r2SCAN meta-GGA gives a manganese substitutional on tungsten in D019 WCo3 (1-in-6 replacement) an electronic density of states near the Fermi level (within about 0.4 eV) of 0.855 states/eV per atom, a spin polarisation of the electronic states near the Fermi level of -16.96 %, a net spin magnetization integrated over the cell of 14.14 μB and a largest on-site spin moment of 3.461 μB.